Computed values

## AlN, nitrogen monovacancy adjacent to aluminum-site gallium (V_{N}–Ga_{Al}), charge +2, spin 1/2, about Cs symmetry, nucleus: Al with 3 N at 1.82 Å, 3.63 Å from the atom with the most spin
HSE06 results
remark: the isotropic part lacks core polarization
isotropic ²⁷Al HFCC: -7.21 MHz
²⁷Al dipolar hyperfine coupling b (A∥ = a_iso + 2b): 2.18 MHz

## α-cristobalite SiO2(101) with 4.9 single silanols per nm², band of the umbrella of CH3 bonded to C (2 modes per cell) at the reacting site after the step O-SiMe3* + AlMe2(OiPr) → O-AlMe(OiPr)* + SiMe4 (earlier: SiMe3(NMe2) binds at O-H and loses NMe2 as HNMe2), 1.6 nm² cell
GGA-PBEsol results
remark: not checked against measurements; the product may have lower forms
absolute IR intensity A per cell (E-field perpendicular to the surface): 16 km/mol

## bixbyite In2O3 [Ia-3], Mn on In's site, on the In site with 6 O neighbours at a mean 2.19 Å, net spin 3 μB at charge +1 and 4 μB at charge 0, in a metastable form at charge +1
DD-r2SCAN results
remark: the host also self-traps holes; such values missed their lab check
PL band width W(0 K) for hole capture by the 0 state: 0.46 eV

## Zr_Ta in a-Ir45Ta55, average over sites
r²SCAN results
remark: a learned potential made the glass
Bader charge of Zr: 1.29 e
Bader atomic volume of Zr: 12.8 Å³
atomic magnetic moment of Zr: 0 Bohr magnetons
dNN of Zr: 2.66 angstrom

## pristine Si(100) in the p(2×2) buckled-dimer reconstruction after an uptake of 6.8 H atoms nm⁻², recoil ejection of H from the surface, outermost H atom with 1 H-Si bond to the surface, 3.707 eV recoil along the outward surface normal, 1.18 nm² cell, 0 K, single trajectory
r2SCAN molecular dynamics results
atomic-sphere magnetic moment of the H at t = 2.13 fs: 0.00 Bohr magnetons
atomic-sphere magnetic moment of the H at t = 4.92 fs: 0.00 Bohr magnetons
atomic-sphere magnetic moment of the H at t = 9.08 fs: 0.32 Bohr magnetons
atomic-sphere magnetic moment of the H at t = 15 fs: 0.36 Bohr magnetons

## cod* → cyclo[CH2CH2CHCHCH2CHCHCH]* + H* step on an Ir(100) slab, cod: 1,5-cyclooctadiene
r2SCAN+rVV10//rev-vdW-DF2 results
remark: the same calculation in rev-vdW-DF2 missed its lab check
intrinsic activation energy of the surface step, from the adsorbed reactant: 0.33 eV
TS energy vs. gas-phase reactant: -2.97 eV

## β-Ga2O3 [C2/m], interstitial Li, charge +1, Cs symmetry
r²SCAN results
defect bond length d_Li-O (shortest): 1.740 angstrom
total spin moment m_spin: 0 Bohr magnetons

## Ga:Hf0.75Zr0.25O2 in the non-polar Pbcn phase, with Ga on 12.5% of cation sites and compensating V_O on 3.12% of O sites, fully relaxed Hf21Zr7Ga4O62 supercell, one special quasi-random structure
r2SCAN+rVV10 results
mean qB(Ga): 2.01 e
mean qB(Hf): 2.73 e
mean qB(Zr): 2.70 e
mean qB(O): -1.36 e

## Hf0.5Zr0.5O2/SiO2 on a (001)-oriented silicon substrate, Si atom (bonded to 4 O at 1.59 to 1.77 Å; 2.9 Å from the defect's centre; 1.5 Å into the amorphous SiO2 from the Si/SiO2 interface at the channel's lower face) at an O vacancy (charge +2; 2.3 Å into the amorphous SiO2 from the SiO2/Hf0.5Zr0.5O2 interface nearest the channel's lower face) in a stack
HSE06 ΔSCF results
remark: atoms' shifts narrowly missed their lab check; one small model of the interface; includes a wider rearrangement of the stack; atoms move off their sites; the frozen core made Si's shifts 12% too large in test molecules; includes this model's interface dipole
silicon 2p core-electron binding energy relative to its average inside the Si with the defect absent: 4.51 eV

## the gas-phase insertion Ta(CH3)3Cl2 + SiF2 → Ta(SiClF2)(CH3)3Cl
ωB97X-D3(BJ) results
length of the reacting Ta–Cl bond in the first reactant: 2.33 angstrom
first-reactant Mayer bond order for the Ta–Cl bond that undergoes reaction: 1.11
Hirshfeld atomic charge on tantalum in reactant 1: 0.68 e

## clean m-ZrO2(-111), C atom (bonded to 2 O, and to O and Zr of the surface) of intact adsorbed CO2, areal coverage of 0.75 per square nanometer
r2SCAN+rVV10 results
C–O bond length: 1.27 angstrom
adsorbate–substrate bond distance d(C–O): 1.33 angstrom
adsorbate–substrate bond distance d(C–Zr): 2.54 angstrom
z − z(top heavy atom of the adsorbate-free surface): 0.7 angstrom

## gaseous PdCl2, name: palladium dichloride
G0W0@ωB97X-D3(BJ)//ωB97X-D3(BJ) results
remark: not checked against measurements
vertical ionization energy from occupied level 1 (counted from the HOMO, degenerate levels as one): 10.5 eV
vertical ionization energy from occupied level 2 (counted from the HOMO, degenerate levels as one): 10.9 eV
vertical ionization energy from occupied level 3 (counted from the HOMO, degenerate levels as one): 11.1 eV
vertical ionization energy from occupied level 4 (counted from the HOMO, degenerate levels as one): 11.2 eV
vertical ionization energy from occupied level 5 (counted from the HOMO, degenerate levels as one): 11.3 eV
vertical ionization energy from occupied level 6 (counted from the HOMO, degenerate levels as one): 12.0 eV

## GaN, nitrogen monovacancy adjacent to nitrogen-site phosphorus (V_{N}–P_{N}), μ_tot(q = +3) = 0 μB, μ_tot(q = +2) = 1 μB
HSE06 + one-dimensional multiphonon theory results
remark: one charge is never the lowest (negative U); from an extrapolated curve; other routes probably dominate; such values missed their lab check badly, and real capture can be far faster
direct multiphonon electron capture cross-section at room temperature, charge state +3: 5.1e-22 cm²
direct multiphonon electron capture cross-section at 150 K, charge state +3: 7.9e-24 cm²
direct multiphonon electron capture cross-section at 450 K, charge state +3: 1.7e-20 cm²
nonradiative electron capture coefficient at room temperature, direct multiphonon emission, for a center initially in charge state +3: 1.3e-14 cm³/s
thermal activation energy of σn near 300 K, electron capture at q = +3: 0.21 eV

## ZnS [P63mc], decohesion between adjacent (0001) planes, wurtzite structure, stepped cleavage in a 7.62 × 7.62 Å surface cell at 60°
r2SCAN+rVV10 on r2SCAN geometries results
remark: not checked against measurements; may depend on the slab's thickness
relaxed cleavage energy (sum over both faces, most stable structure found in r2SCAN): 1.794 J m-2

## a-InGaZnO4, O atom (bonded to 1 Ga and 2 Zn; 1.65 Å from the defect) at interstitial H (charge +1; as a hydroxyl; nearest metals Zn at 2.6 Å, In at 2.6 Å, Ga at 2.6 Å, In at 2.7 Å and Zn at 2.8 Å)
r²SCAN results
remark: such values missed their lab check; a learned potential made the glass; includes a lasting rearrangement of the glass
oxygen-17 quadrupolar coupling C_Q: -3.34 MHz
asymmetry ηQ of the quadrupole coupling tensor: 0.86

## amorphous In-Ga-Zn-O (In:Ga:Zn = 1:4:1), O atom (of a hydroxyl; neighbours Zn at 1.90 Å (which has 4 O), Zn at 1.95 Å (4 O), Ga at 2.26 Å (5 O); H at 1.005 Å; 1.01 Å from the defect) at interstitial H (charge +1; as a hydroxyl; nearest metals Ga at 2.3 Å, Zn at 2.4 Å, Zn at 2.4 Å, Ga at 2.7 Å and Ga at 3.0 Å), spectral broadening 1 eV, measured ZnO peak used as the energy calibration standard
r2SCAN with a full core hole results
remark: such values missed their lab check; a learned potential made the glass
O K-edge onset energy (σ = 0.25 Mb): 533.83 eV
absorption-weighted mean photon energy ⟨E⟩ at the O K edge from 528 to 548 eV: 539.94 eV
1st peak energy in O K-XANES (of 4 peaks): 536.2 eV
E_peak (O K-edge XAS, 2nd of 4 peaks): 538.7 eV
O K-edge absorption peak energy (3rd of 4 peaks): 540.3 eV
O K-edge XANES peak energy (peak 4 of 4): 545.5 eV

## gaseous InCl(OH)2, name: chlorodihydroxoindium
G0W0@ωB97X-D3(BJ)//ωB97X-D3(BJ) results
remark: not checked against measurements
vertical ionization energy from occupied level 2 (counted from the HOMO, degenerate levels as one): 11.8 eV
vertical ionization energy from occupied level 3 (counted from the HOMO, degenerate levels as one): 11.9 eV
vertical ionization energy from occupied level 4 (counted from the HOMO, degenerate levels as one): 12.4 eV
vertical ionization energy from occupied level 5 (counted from the HOMO, degenerate levels as one): 12.7 eV
vertical ionization energy from occupied level 6 (counted from the HOMO, degenerate levels as one): 14.3 eV
vertical ionization energy from occupied level 7 (counted from the HOMO, degenerate levels as one): 15.8 eV

## beta-Si3N4, silicon-site cadmium (Cd_{Si}), charge -1, spin 1/2, about Cs symmetry, nucleus: Si with 4 N at 1.72 to 1.73 Å, 1.73 Å from the atom with the most spin, the lower in isotropic coupling's size of 2 such
HSE06 results
atomic spin population (Voronoi partitioning): 0.008 electrons
PAW-sphere s spin population of the atom: -0.003 electrons
p-orbital spin population in the atom's PAW sphere: -0.006 electrons
atomic d spin population ρd (PAW sphere): 0.009 electrons

## AlIr [Pm-3m], vacancy-mediated gold diffusion, replacing aluminum, with an aluminum-site vacancy as its partner
PBEsol on r2SCAN geometries results
remark: not checked against measurements; may not be converged with the cell's size
solute–vacancy binding energy (positive = attractive): -0.20 eV

## Si0.5Ge0.5(100)-2×1 with one H saturating the dangling bond of each dimer atom, etch step (*Ge)(*Si)(*SiH)GeF + HF(g) → (*Ge)(*SiH)GeF2 + *SiH (HF breaking the Ge-Si back bond), at the Ge initially bonded to F (1.77 Å), Si (2.40 Å), Si (2.46 Å) and Ge (2.44 Å), breaking its 2.40 Å bond, 1.22 nm² cell
HSE06-D3(BJ)//r2SCAN+rVV10 results
remark: its k-points omit Γ, so the gap may be too wide; one random arrangement of the alloy
calculated thin-slab energy gap before the reaction step, taking surface states into account: 2.03 eV
position of the slab's highest filled level prior to reaction, with the vacuum level set to zero: -5.60 eV
pre-reaction lowest unoccupied energy level of the slab with respect to vacuum: -3.56 eV
calculated band gap of the thin slab at the transition state, including surface states: 1.93 eV
calculated E_gap (thin slab, incl. surface states, products adsorbed): 2.16 eV

## bare Ni(111) surface, ordered monolayer of the phosphonic acid C6H7O3P (R-PO(OH)2 → RPO3H* + ½ H2, R = phenyl)
optB88-vdW on rev-vdW-DF2 geometries results
remark: not checked against measurements; a small difference, which magnifies errors
differential reaction energy per molecule from 3.21 to 3.85 molecules/nm² (negative = favorable): -2.9 eV
differential reaction energy per molecule from 3.85 to 4.81 molecules/nm² (negative = favorable): -1.4 eV

## the reaction Ru(EtCp)2* → Ru(EtCp)* + (EtCp)* on Al-terminated RuAl(100) precovered with 4.3 C2H5 per nm², 1.61 nm² cell
rev-vdW-DF2 results
remark: the saddle has no imaginary mode on a rigid slab; DFT didn't follow the whole path
dTS(Ru-C), breaking bond: 3.14 angstrom
q_Bader(ads) at the TS: -0.27 e
change in forward activation energy on including zero-point energy: -0.06 eV

## reaction Ni(EtCp)2* → Ni(cyclo[C(CHCH3)CHCHCHCH])(EtCp)* + H* on Al/Ni-terminated NiAl(110) precovered with 7.3 CH3 per nm², surface cell area 1.64 nm²
harmonic transition-state theory on r2SCAN+rVV10//rev-vdW-DF2 results
remark: the same calculation in rev-vdW-DF2 missed its lab check on clean surfaces' barriers; may be too fast, as any rise to the separated fragments isn't counted
log10(k1/s⁻¹), forward step, T = 200 °C: -0.7
log10(k1/s⁻¹), forward step, T = 300 °C: 1.7
log10(k1/s⁻¹), forward step, T = 400 °C: 3.3
log10 of the reactive sticking coefficient at 300 °C, neglecting site blocking by the layer: -10.2

## missing oxygen atom in amorphous In-Ga oxide with an In-to-Ga atomic ratio of 1:2, 180-atom supercell, sample 3
HSE06 + transition-state theory with r2SCAN prefactors results
remark: a learned potential made the glass; not checked against measurements
log₁₀(D₀ / cm² s⁻¹) for charge state +2, 100–400 °C: -1.0

## reaction of Ru(OH)F4 with H2O to form Ru(OH)2F3 and HF in the gas phase
PBE0-D3(BJ)//ωB97X-D3(BJ) results
remark: the same calculation in ωB97M-V missed its lab check on transition metals' reaction enthalpies
molar reaction enthalpy ΔrH at T = 298 K: -19.3 kJ/mol

## amorphous In-Ga-Zn-O (In:Ga:Zn = 3:1:1), In atom (neighbours O at 2.07, 2.12, 2.19, 2.26, 2.29 and 2.35 Å; nearest metal Zn at 3.17 Å), quenched, defect-free, sample ID 7
HSE06 ΔSCF on r2SCAN geometries results
remark: not checked against measurements; a learned potential made the glass
indium 3d core-level binding energy minus its mean value in the film without defects: -0.11 eV

## oxygen interstitial close to the amorphous Al2O3/amorphous SiO2 interface, charge-dependent bonding (+1: 2 Al + 1 O, -2: 3 Al), 4.7 Å within a-Al2O3 from interface 1
HSE06 results
remark: one site in one model; a metastable level; includes a wider rearrangement of the stack; the defect moves or rebonds away from this site; not converged with the cell's size; its depth differs with its charge; this method missed its lab check
Et − Ev (-1/-2), a-Al2O3: 1.42 eV
CTL (-1/-2) depth below the a-Al2O3 CBM: 4.01 eV
Et − Ev (-1/-2), a-SiO2: 1.94 eV
CTL (-1/-2) depth below the a-SiO2 CBM: 5.53 eV

## borophosphosilicate glass with three B and two P to 14 Si (modelled as Si28B6P4O75), reaction B-O + HBr → B-Br + H-O of one molecule with one B-O bond, at one 1.36 Å bond picked as typical, with the attacked B bonded to 3 O, and the leaving O to 1 B and 1 Si at an angle of 137° to the bond
transition-state theory on r2SCAN+rVV10 results
remark: not checked against measurements; the glass is a bond-switching model; the attacked bond doesn't fully break; no tunnelling or back reaction
log10 of the frequency factor in s⁻¹ at 900 °C, zero-point term included: 13.1

## Si(SiH3)3-Br + OH⁻ (Si-Br cleavage in water, cluster model of halogen-etched Si), adduct-free direct pathway, 1 M etchant, 6 added explicit waters
ωB97M-V/SMD//B3LYP-D4 results
remark: this method missed its lab check; no saddle was found, so a constrained structure stands in for it
ΔG(TS) vs. isolated reactants at 25 °C (Si–O formation, Si–Br scission, 2 H transfers): 29.8 kJ/mol

## uncovered (110) surface of SnO2 with the rutile structure, ordered monolayer of the thiol C6H5F9S (R-SH → RS* + H*, R = 1H,1H,2H,2H-perfluorohexyl, H* on a surface anion)
optB88-vdW on rev-vdW-DF2 geometries results
remark: this kind of calculation missed its lab check; sensitive to the slab's thickness
coverage Γ of lowest E per molecule (tested at 1.86, 2.33 and 3.11): 1.86 molecules/nm²

## SiC (polytype 3C, space group F-43m, dopant Mn, Si-site dopant occupancy 3.12%, concentration 1.5×10²¹ cm⁻³), periodic dopants in charge state q = 0, undoped lattice parameters from r2SCAN, w/o SOC
LAK on r2SCAN geometries results
remark: not checked against measurements; the conduction band edge is ill-defined
dopant-induced energy shift of the lowest level arising from conduction-band-edge splitting in the majority-spin channel: -0.605 eV
spectral weight of the lowest level arising from conduction-band-edge splitting in the majority-spin channel: 22 %
shift of the second-lowest majority-spin component of the split CBM relative to the undoped CBM: 0.313 eV
spectral weight of the second-lowest level into which the conduction band edge splits, majority spin: 74 %

## a shorted capacitor of polar (Pca21) ZrO2 (001) between Mo(110) electrodes, 8 cation planes thick, bcc Mo strained to fit the film, abrupt single-domain model, polarization counted from cubic fluorite, with 1/2 O removed and 1/2 F added for each outermost cation at its top interface, polarized toward the top interface
HSE06 band edges on the r2SCAN+rVV10 line-up results
remark: this method missed its lab check
EC − EF at the interface that the polarisation points away from: 1.87 eV
EC − EF at the interface that the polarisation points towards: 2.04 eV
Φp (P pointing away from the interface): 3.67 eV
EF − EV at the interface that the polarisation points towards: 3.50 eV